Crystal  Case  Functional  Remark  1σ spread of the O K-edge absorption centroid over 32 sites [eV]  Normalized first moment of the O K-edge XAS (528 to 548 eV, 1 eV broadening, aligned to the measured ZnO peak), averaged across the 6 sites with bonds to 2 In and 1 Ga [eV]  Mean O K-edge centroid energy for O bonded to 2 In, 1 Ga and 1 Zn (3 sites, 528–548 eV window, 1 eV broadening, calibrated against the experimental ZnO peak) [eV]  Normalized first moment of the O K-edge XAS (528 to 548 eV, 1 eV broadening, aligned to the measured ZnO peak), averaged across the 3 sites with bonds to 3 In and 1 Zn [eV]  Normalized first moment of the O K-edge XAS (528 to 548 eV, 1 eV broadening, aligned to the measured ZnO peak), averaged across the 5 sites with bonds to 1 In and 2 Ga [eV]  Mean O K-edge centroid energy for O bonded to 1 In, 1 Ga and 1 Zn (4 sites, 528–548 eV window, 1 eV broadening, calibrated against the experimental ZnO peak) [eV]
a-In–Ga–Zn–O with cation ratio In:Ga:Zn = 2:3:1  O atom (of those within 4 Å) whose 1s level changes most at an O vacancy (charge 0)  r2SCAN with a full core hole  such values missed their lab check; a learned potential made the glass; some sites may ionize in a larger cell; some sites include a lasting rearrangement of the glass  0.30  538.49  538.53  538.23  538.73  538.33